{"formula": "hfac adsorbed on Al/Cu-terminated θ-CuAl2(101)", "case": "hfac: hexafluoroacetylacetonate", "xc": "rev-vdW-DF2", "remark": "this method missed its lab check; the surface itself rearranges", "E_f (vs. H2O(g), CH4(g), HF(g), H2(g)) [eV]": 7.54}
{"formula": "amorphous gallium-zinc oxide (1:2 Ga:Zn)", "case": "O atom (bonded to 2 Ga and 1 Zn; 2.92 Å from the defect) at an O vacancy (charge +2; the missing O was bonded to 3 Zn; nearest metals Zn at 2.1 Å, Zn at 2.7 Å, Zn at 2.7 Å, Ga at 3.2 Å and Zn at 3.3 Å)", "xc": "r2SCAN meta-GGA", "remark": "such values missed their lab check; a learned potential made the glass; includes a lasting rearrangement of the glass", "C_Q (e²qQ/h) of ¹⁷O [MHz]": 4.73, "electric field gradient asymmetry parameter": 0.44}
{"formula": "α-cristobalite SiO2(101) slab terminated by 4.9 single Si–OH groups per nm² of surface", "case": "etch step (*O)2SiCl2 + Cl2(g) → (*O)SiCl3 + *OCl (Cl2 breaking the Si-O back bond; once the site has reacted with 1 HCl), 1.63 nm² slab model", "xc": "r²SCAN+rVV10", "remark": "charges from the smooth valence density", "net charge of the gas-derived atoms from Bader analysis of the adsorbed product state [e]": -0.52}
{"formula": "a 3-atom Sn cluster on Ir(111)", "case": "lowest flat-lying form", "xc": "r²SCAN+rVV10", "d_min(Sn-Sn) in the cluster [Å]": 3.36, "nearest-neighbor distance to a surface Ir atom [Å]": 2.66, "net atomic charge summed over the cluster, Bader method [e]": 1.77, "total Hirshfeld spin moment of the cluster [μ_B]": 0.0, "E_adh, frozen free-cluster reference (positive = bound) [eV]": 11.75}
{"formula": "beta-Ga2O3", "sg": "C2/m", "case": "Co on Ga's site, on the Ga site with 6 O neighbours at a mean 2.00 Å, net spin 2 μB at charge 0 and 3 μB at charge -1, in a metastable form at charge 0", "xc": "DD-r²SCAN", "remark": "a lower electronic state was found", "trap level E_t − E_v (−/0) [eV]": 2.52, "trap depth E_c − E_t (−/0) [eV]": 3.02}
{"formula": "gaseous SnH3(OSiMe3)", "case": "name: trihydrido(trimethylsiloxo)tin", "xc": "G0W0@ωB97X-D3(BJ)//ωB97X-D3(BJ)", "remark": "not checked against measurements", "BE of occupied level 8 (levels counted from the highest, degeneracies grouped) [eV]": 14.3, "BE of occupied level 9 (levels counted from the highest, degeneracies grouped) [eV]": 14.6, "BE of occupied level 10 (levels counted from the highest, degeneracies grouped) [eV]": 15.6, "BE of occupied level 11 (levels counted from the highest, degeneracies grouped) [eV]": 17.6, "BE of occupied level 12 (levels counted from the highest, degeneracies grouped) [eV]": 22.0, "BE of occupied level 13 (levels counted from the highest, degeneracies grouped) [eV]": 22.8}
{"formula": "HfC", "sg": "Fm-3m", "case": "[100] tensile deformation with full transverse and shear relaxation", "xc": "r2SCAN meta-GGA", "strain perpendicular to both the pulling direction and [010] at 1% axial extension [%]": -0.2, "strain perpendicular to both the pulling direction and [010] at 2.5% axial extension [%]": -0.4, "strain perpendicular to both the pulling direction and [010] at 5% axial extension [%]": -0.8, "strain perpendicular to both the pulling direction and [010] at 7.5% axial extension [%]": -1.1}
{"formula": "bare monoclinic HfO2(-111)", "case": "reaction Ta(NMe2)5 → Ta(NMe2)4* + NMe2* (dissociative adsorption), lateral cell area of 1.31 nm²", "xc": "RPBE//r²SCAN+rVV10", "remark": "r2SCAN+rVV10 missed its lab check on barriers; a higher saddle may lie on the way; a lower path may exist", "activation barrier from the adsorbed state [eV]": 1.25, "E_TS − E(separated reactants) [eV]": 2.51, "reverse activation energy [eV]": 1.52, "overall barrier height, largest energy difference between any state and a later, higher one [eV]": 2.51}
{"formula": "a-InGaZnO (In:Ga:Zn = 1:3:2)", "case": "O atom (bonded to 2 In and 1 Ga; 3.01 Å from the defect) at an O vacancy (charge +2; the missing O was bonded to 2 Ga and 1 Zn; nearest metals Ga at 1.9 Å, Zn at 2.1 Å, Ga at 2.6 Å, Ga at 3.2 Å and Zn at 3.3 Å)", "xc": "HSE06 on r²SCAN geometries", "remark": "such values missed their lab check; a learned potential made the glass", "C_Q (e²qQ/h) of ¹⁷O [MHz]": 4.17}
{"formula": "regular Hf–O bond near the m-HfO2(001)/a-SiO2 interface", "case": "0.3 Å into the monoclinic HfO2 from interface 1, total charge 0, reaction: Hf-O + H2S → Hf-SH + H-O", "xc": "r²SCAN+rVV10", "remark": "one path at one site in one model; not checked against measurements", "E_IS relative to neutral site + H2S(g) [eV]": -0.14, "TS energy referenced to the separated reactants, neutral site and gas-phase H2S [eV]": 0.54, "FS energy referenced to the separated reactants, neutral site and gas-phase H2S [eV]": 0.08}
{"formula": "V_Si + H near the SiO2/4H-SiC interface (polar faces)", "case": "depth 0.7 Å in the 4H-SiC, SiO2 on Si-face (0001), interface 1", "xc": "HSE06 hybrid DFT", "remark": "one site in one model; the defect moves or rebonds away from this site; includes a wider rearrangement of the stack; a broken-symmetry spin state; not checked against measurements", "dissociation energy for release of a free H atom, defect charge q = +1 in both initial and final states [eV]": 1.75}
{"formula": "amorphous indium-gallium oxide (2:1 In:Ga)", "case": "In atom (bonded to 5 O at 2.03 to 2.28 Å), defect-free, melt-quenched sample 4", "xc": "r2SCAN meta-GGA", "remark": "such values missed their lab check, which had only other elements; a learned potential made the glass", "quadrupole coupling constant C_Q of ¹¹⁵In [MHz]": -203, "electric field gradient asymmetry parameter": 0.76}